[HSEsol] triclinic PdCo₂Se₄ in P1, P1-type ordering (remark: doubtful: it includes the strain energy of another functional's geometry): ΔE relative to the C2/m configuration = 35.08 meV atom⁻¹
[PBEsol] Nb5W4Ta in P4/mmm (remark: without LO-TO splitting): highest-frequency Γ mode without LO–TO splitting = 261 cm⁻¹